DFT results

crystal & symmetry & case & functional & remark & result \\
\hline
Cu & Fm-3m & ordered substitutional alloy with Y occupying 1/16 of the Cu sites, neutral Cu15Y cell of space group Im-3m, uniaxial tension along [110], other stress components relaxed & r²SCAN & - & transverse strain ε_[001] under an applied tensile strain of 6.2% -6.2 %; transverse strain ε_[001] under an applied tensile strain of 6.9% -6.9 %; transverse strain ε_[001] under an applied tensile strain of 7.5% -7.7 % \\
hafnium sulfide HfS2 & P-3m1 & 1T, tension along [2-1-10], other stresses relaxed & r2SCAN+rVV10 & past the first instability in r2SCAN+rVV10 & transverse strain ε_[01-10] under an applied tensile strain of 25.6% -5.7 % \\
TiO2 & P42/mnm & rutile-type structure, in tension along [001], other stresses relaxed & r²SCAN & past the first instability in r2SCAN & transverse strain ε_[100] under an applied tensile strain of 15% -4.6 %; transverse strain ε_[100] under an applied tensile strain of 17.5% -5.1 %; transverse strain ε_[100] under an applied tensile strain of 20% -5.6 %; transverse strain ε_[100] under an applied tensile strain of 22.5% -6.1 %; transverse strain ε_[100] under an applied tensile strain of 25% -6.5 %; transverse strain ε_[100] under an applied tensile strain of 27.5% -6.9 % \\
gallium nitride GaN & F-43m & under uniaxial tension along [100], all other stress components relaxed & r²SCAN & - & transverse strain ε_[010] under an applied tensile strain of 30% -5.3 %; transverse strain ε_[010] under an applied tensile strain of 32.5% -5.4 % \\
aluminum nitride AlN & P63mc & ordered substitutional alloy with Te occupying 1/8 of the N sites, wurtzite phase, neutral Al8N7Te cell with P3m1 symmetry, under uniaxial tensile stress in the [0001] direction & r²SCAN & the structure may change to another form before the highest stress & transverse strain ε_[2-1-10] under an applied tensile strain of 19.6% -1.6 %; transverse strain ε_[2-1-10] under an applied tensile strain of 20% -1.6 %; transverse strain ε_[2-1-10] under an applied tensile strain of 20.6% -1.6 %; transverse strain ε_[2-1-10] under an applied tensile strain of 21.2% -1.6 %; transverse strain ε_[2-1-10] under an applied tensile strain of 22.5% -1.6 % \\
zinc telluride ZnTe & F-43m & under uniaxial tension along [100], all other stress components relaxed & r²SCAN & - & transverse strain perpendicular to the loading direction and to [010] at 15% tensile strain -4.1 %; transverse strain perpendicular to the loading direction and to [010] at 17.5% tensile strain -4.6 %; transverse strain perpendicular to the loading direction and to [010] at 20% tensile strain -5.0 %; transverse strain perpendicular to the loading direction and to [010] at 22.5% tensile strain -5.4 %; transverse strain perpendicular to the loading direction and to [010] at 25% tensile strain -5.7 %; transverse strain perpendicular to the loading direction and to [010] at 27.5% tensile strain -6.0 % \\
TiAl & P4/mmm & L10 structure, under a constant hydrostatic tension of 2 GPa, in tension along [001], other stresses relaxed, stress and strain counted from the hydrostatic state & r²SCAN & past the first instability in r2SCAN & transverse strain ε_[100] under an applied tensile strain of 5% -1.4 %; transverse strain ε_[100] under an applied tensile strain of 7.5% -2.1 %; transverse strain ε_[100] under an applied tensile strain of 10% -2.7 %; transverse strain ε_[100] under an applied tensile strain of 12.5% -3.2 %; transverse strain ε_[100] under an applied tensile strain of 15% -3.7 %; transverse strain ε_[100] under an applied tensile strain of 17.5% -4.0 % \\
intermetallic TaAl3 & I4/mmm & D022, uniaxial [100] tension under a fixed hydrostatic tension of 2 GPa, all other stress components relaxed, stress and strain taken as increments from the hydrostatic state & r²SCAN & past the first instability in r2SCAN & transverse strain ε_[010] under an applied tensile strain of 13.8% -5.1 %; transverse strain ε_[010] under an applied tensile strain of 15% -6.1 %; transverse strain ε_[010] under an applied tensile strain of 15.6% -6.8 %; transverse strain ε_[010] under an applied tensile strain of 16.2% -8.4 %; transverse strain ε_[010] under an applied tensile strain of 17.5% -19.2 % \\
indium phosphide InP & F-43m & ordered substitutional alloy with As occupying 1/8 of the P sites, In8P7As (F-43m), uncharged cell, stretched in the [111] direction with all other strains free to relax & r²SCAN & - & transverse strain ε_[1-10] under an applied tensile strain of 15% -2.0 %; transverse strain ε_[1-10] under an applied tensile strain of 16.4% -2.0 %; transverse strain ε_[1-10] under an applied tensile strain of 17.5% -2.0 %; transverse strain ε_[1-10] under an applied tensile strain of 18.8% -1.9 %; transverse strain ε_[1-10] under an applied tensile strain of 20% -1.8 % \\
Co & P63/mmc & [0001] tensile test at a constant confining pressure of 4 GPa, other stresses relaxed, stress and strain measured from the hydrostatically compressed state & GGA-PBEsol & - & transverse strain perpendicular to the loading direction and to [2-1-10] at 1% tensile strain -0.2 %; transverse strain perpendicular to the loading direction and to [2-1-10] at 2.5% tensile strain -0.5 %; transverse strain perpendicular to the loading direction and to [2-1-10] at 5% tensile strain -1.0 %; transverse strain perpendicular to the loading direction and to [2-1-10] at 7.5% tensile strain -1.4 %; transverse strain perpendicular to the loading direction and to [2-1-10] at 10% tensile strain -1.7 % \\
Rh & Fm-3m & [111] tensile test at a constant confining pressure of 4 GPa, other stresses relaxed, stress and strain measured from the hydrostatically compressed state & r²SCAN & run without spin, though a magnetic state lies lower at the highest stress; past the first instability in r2SCAN & transverse strain perpendicular to the loading direction and to [1-10] at 10% tensile strain -1.7 %; transverse strain perpendicular to the loading direction and to [1-10] at 12.5% tensile strain -2.0 %; transverse strain perpendicular to the loading direction and to [1-10] at 15% tensile strain -2.3 %; transverse strain perpendicular to the loading direction and to [1-10] at 17.5% tensile strain -2.6 %; transverse strain perpendicular to the loading direction and to [1-10] at 20% tensile strain -2.9 %; transverse strain perpendicular to the loading direction and to [1-10] at 22.5% tensile strain -3.1 % \\
Pt & Fm-3m & in tension along [111], other stresses relaxed & r²SCAN & a lower, probably false magnetic state was set aside & transverse strain ε_[1-10] under an applied tensile strain of 1% -0.4 %; transverse strain ε_[1-10] under an applied tensile strain of 2.5% -0.9 % \\